Q: What does SG4 give for MgAgAuGeS4 in I-4?
A: The computed band gap is 0.77 eV.

Q: What does DFT-HSE06 give for Ca2SrSSe2 in Immm?
A: The computed band gap is 3.04 eV.

Task: estimate the DFT-HSE06 result for titanium tantalum niobium carbide (Ti2TaNbC4) in P4mm.
Answer: computed band gap 0.00 eV

Task: estimate the r²SCANh result for Al2Ga3As4Sb in R3m.
Answer: computed band gap 0.88 eV

Task: estimate the MVS result for GaYCO in R-3m (-3% uniaxial deformation along [1-100]).
Answer: computed band gap 0.93 eV

Q: What does HLE17 give for WVS2Te2 in P-6m2?
A: The computed band gap is 0.00 eV.

Q: What does HSE12 give for SnGe2S6 in C2/c (with the lattice vectors of SnGe2Se6)?
A: The computed band gap is 3.03 eV.

Task: estimate the DFT-PBEsol result for HgCu2SiS4 in Pc (under +3% shear between [001] and [010]).
Answer: computed band gap 0.68 eV

Task: estimate the MN12-SX result for Nb2TaSi3C6 in P3m1.
Answer: computed band gap 0.00 eV

Experimentally, unstrained HgSe (F-43m) has a band gap of 0.0 eV (zero-gap material).
Task: estimate the DD-r²SCANH result for cinnabar-type mercury selenide ((11-20) plane strained biaxially by +3%, remaining dimensions unchanged).
Answer: computed band gap 1.88 eV

Task: estimate the DFT-PBEsol result for Ag4Al intermetallic in C2/m.
Answer: computed band gap 0.00 eV

Q: What does DFT-HSE06 give for magnesium yttrium fluoride (MgY2F8) in C2/m (under uniaxial strain of +3% in the [010] direction, other dimensions fixed)?
A: The computed band gap is 9.47 eV.

Task: estimate the DFT-HSE06 result for Ta5V intermetallic in Cmmm (biaxially strained by +1.5% in the (010) plane).
Answer: computed band gap 0.00 eV

Task: estimate the DFT-HSE06 result for Ge2Si3C2 in R3m.
Answer: computed band gap 0.00 eV

Q: What does DFT-HSE06 give for lead indium niobate in Fm-3m?
A: The computed band gap is 3.72 eV.

Q: What does HISS give for barium scandium oxide (Ba2ScO3) in Immm?
A: The computed band gap is 0.00 eV.

Q: What does WC give for gold copper silicide (AuCu6Si) in P-6m2?
A: The computed band gap is 0.00 eV.

Q: What does optPBE-vdW give for YCu6Sb in P4/mmm?
A: The computed band gap is 0.00 eV.

In experiments on RhTi (phase not stated), the band gap is 0 eV (a metal, no gap).
Q: What does optPBE-vdW give for B2 RhTi?
A: The computed band gap is 0.00 eV.

Experimentally, PbO2 (P42/mnm) has an optical gap of 1.7 eV (β).
Q: What does DFT (LDA) give for beta-lead dioxide in P42/mnm?
A: The computed band gap is 0.00 eV.

Q: What does DFT (LDA) give for ordered AlP0.6As0.4 in Cm?
A: The computed band gap is 1.38 eV.

Q: What does r²SCAN+D3(BJ) give for TiSn4S4Se6 in P3m1?
A: The computed band gap is 0.59 eV.

Task: estimate the DFT-HSE06 result for CdAuAgGeTe4 in I-4.
Answer: computed band gap 0.37 eV

Q: What does r²SCANh give for ordered Ba0.125Sr0.875Si2 in Pm?
A: The computed band gap is 1.01 eV.